[r2SCAN+rVV10] Li4Ge (space group I4/m): calculated bandgap = 0.00 eV
[r2SCAN] CsB2C12 (space group P6/m): volume = 16.0 Å³/atom
[HSEsol] HgSc₂HfS₆ (space group C2/m): total magnetic moment per atom = 0.00 Bohr magnetons per atom
[r2SCAN+rVV10] CsSc₁₀Hf₄Te₂₄ (space group C2/m): total magnetic moment per atom = 0.00 Bohr magnetons per atom
[HSE06] Mg₂PtO₄ (space group Imma): calculated minimum direct energy gap = 2.90 eV, calculated SOC-corrected band gap = 2.97 eV
[r2SCAN] Ir₃S₈ (space group R-3): total magnetic moment per atom = 0.00 Bohr magnetons per atom
[r2SCAN] MgZrRh2 (space group P63/mmc), (11-21) surface: E_surf = 1.71 J m-2
[r2SCAN] Co₈Ni₁₃B₆Sb₂ (space group Fm-3m): total magnetic moment per atom = 0.29 Bohr magnetons per atom
[HSE06] zinc silicon diphosphide (ZnSiP₂) (space group Pna2₁): valence band complexity factor Nv*K* from HSE06 = 1.2, HSE06 hole effective mass along the lightest direction = 0.29 m₀, maximum effective mass of holes over all directions with the HSE06 hybrid functional = 1.07 m₀, HSE06 minimum direct VB1–VB2 splitting near the VBM = 0.05 eV, assured Nv*K* for holes (HSE06) = 1.2, assured valence-band density of states effective mass at the HSE06 level = 0.62 m₀
[r2SCAN+U+rVV10] Cu7Al2O10 (space group P-1): crystal density = 5.71 g/cm3, formation energy with respect to competing phases = 49 meV/atom
[r2SCAN] CsBeSi3P5 (space group C2/c): modulus of rigidity = 33 GPa, modulus of elasticity in tension = 83 GPa
[r2SCAN+rVV10] Y2ZrC2 (space group P-3m1): bulk modulus B0 = 93 GPa